Within TASK, CdN2Si in Pna21 is found to have a theoretical widest DOS gap near the Fermi level EF of 2.631 eV and a theoretical energy of the lowest unoccupied state relative to the highest occupied state of 2.631 eV. Within DFT (PBEsol), the (001) surface of LiCdBO3 in P-1 (16.5 Å film) is found to have an electron affinity χ of 3.4 eV. Copper incorporated on the silicon sublattice (Cu_Si) in GeRhSi2Sr in I4mm (1 in every 10 substituted) was studied in r2SCAN+SOC, where its density of states within about 0.4 eV of the Fermi energy equals 0.385 states/eV per atom. A (001)-oriented surface of KSbF6 (potassium hexafluoroantimonate) in Fm-3m (13.6 Å slab) was studied in HSE06@PBE, where its theoretical band gap equals 7.7 eV. BiCaLi(100) in Pnma (11.5 Å slab) was studied in HSEsol (remark: doubtful: the cell's symmetry or starting geometry may have kept it from a lower structure), where its electron affinity χ equals 2.8 eV. Within DFT (r2SCAN), Sr substituting for K in KTaO3 in Pm-3m (7.14% Sr) is found to have a length of lattice vector a of 3.993 angstrom, an average nearest-neighbor distance at the 12-coordinate dopant site of 2.773 angstrom and a change in cell volume per atom of 0.176 %. Within DFT (r2SCAN), Zn substituting for Hg (site 1 of 2) in BeHg6Te7 in R3 (1 in 12) is found to have a substitution energy of -0.7 eV. Germanium incorporated on the arsenic sublattice (Ge_As) (site 3 of 4) in AlAs2In2P in P3m1 (1 in every 16 substituted) was studied in hybrid DFT (HSE06), where its theoretical energy of the lowest unoccupied state relative to the highest occupied state equals 0.000 eV. O4PbZr(110) in I41md (7.4 Å slab) was studied in DFT (r2SCAN), where its ionization energy equals 7.8 eV. CrMo4W4(010) in Fmmm (14.0 Å slab) was studied in hybrid DFT (HSE06), where its theoretical band gap equals 0.0 eV. Silicon incorporated on the carbon sublattice (Si_C) in beta-cadmium oxalate (8.33% Si doping) was studied in hybrid DFT (HSE06), where its theoretical widest DOS gap near the Fermi level EF equals 4.124 eV and its theoretical energy of the lowest unoccupied state relative to the highest occupied state equals 4.124 eV. Within r2SCAN+D3(BJ)-ATM+SOC, a 2D form of Hf2S8SnZr in C2/m (3 monolayers) is found to have an electron affinity χ of 5.6 eV.